Simulation summary

Q: What does GGA-PBE give for In2Ga3AlP6 (space group Cm)?
A: The a-axis lattice constant is 20.76 Å, the b is 3.993 Å, the c-axis lattice parameter is 6.934 Å, the mass per unit volume is 3.990 g/cm^3, the average nearest-neighbor distance is 2.409 Å and the angle between the a and c axes of the conventional cell is 109.3 deg.

Task: estimate the PET-OMat-S (machine-learned potential) result for InGaAlSb3 (space group P3m1) (remark: without LO-TO splitting).
Answer: ω_max(Γ) 302 cm^-1

Q: What does GGA-PBE give for ordered Zr0.5Hf0.5N (space group P4/mmm)?
A: The DOS within ~0.2 eV of EF is 0.309 states/eV per atom, the mean Fermi velocity ⟨vF⟩ is 10.07 10⁵ m/s, the Hill-averaged shear modulus GH is 153.8 GPa, the isotropic Young's modulus in the Voigt–Reuss–Hill (VRH) scheme is 386.1 GPa, the elastic modulus C11 is 460.6 GPa and the elastic modulus C12 is 208.9 GPa.

Q: What does GGA-PBEsol give for Sn2FeNbO6 (space group P4/mmm) (at 6 GPa)?
A: The DOS within ~0.2 eV of EF is 0.332 states/eV per atom and the degree of spin polarisation around EF is -65.84 %.

Q: What does GGA-PBEsol give for Ba3HfTi2O9 (space group P-3m1)?
A: The me* is 0.62 m₀.

Task: estimate the PBE+D3(BJ) result for ordered W0.5Mo0.5S2 (space group P-6m2) (at 1.5 GPa).
Answer: cell volume per atom 16.9 Å3/atom

Task: estimate the GGA-PBEsol result for KBe2BO3F2 (space group R32).
Answer: me* 0.58 m₀

Task: estimate the r2SCAN meta-GGA result for CdHf5 (space group P-62m).
Answer: formation energy per atom 0.04 eV atom⁻¹

Task: estimate the GGA-PBEsol result for Pb3Si3N8 (space group R3) (on the lattice of Hf3Si3N8).
Answer: average nearest-neighbor distance 1.810 Å and ⟨dNN⟩ (Pb site, 4-fold coordination) 2.115 Å

Q: What does PBEsol+U give for a sheet of CdMnCl4 (+2.4% biaxial strain in its plane)?
A: The theoretical band gap is 3.51 eV.

Q: What does GGA-PBEsol give for RbLaS2 (space group R-3m) (-2.4% biaxial strain in the (10-10) plane)?
A: The theoretical smallest direct gap is 2.593 eV.

Q: What does DFT-LDA give for ZrPtS4 (space group P2/m) (remark: doubtful: it includes the strain energy of another functional's geometry)?
A: The formation energy per atom is -1.00 eV atom⁻¹.